Computed values

GGA-PBE gives LaScO3 (P63/mmc) a mean electron effective mass of 1.03 m_e.
PBE+D3(BJ) gives WMoS2Te2 (P3m1) a mean electron effective mass of 0.50 m_e.
GGA-PBE gives Ti2PdPtGeSi (P-4m2) (2 + 2 superlattice) (remark: doubtful) a mean electron effective mass of 0.56 m_e.
GGA-PBEsol predicts that NaAgCl2 (P4/mmm) (3 + 3 superlattice) has a mean electron effective mass of 0.39 m_e.
PBE+D3(BJ) predicts that SnSiO4 (F-43m) has a mean electron effective mass of 0.48 m_e.
GGA-PBEsol predicts that ordered Mg0.5Hg0.5Te (P3m1) (remark: doubtful: the gap is so narrow that the bands may be inverted) has a mean electron effective mass of 0.04 m_e.
optB88-vdW predicts that WS2 (P63/mmc) has a mean electron effective mass of 0.57 m_e.
r²SCAN gives HfSnGeSiO8 (I-4) (1 + 1 superlattice) a mean electron effective mass of 0.38 m_e.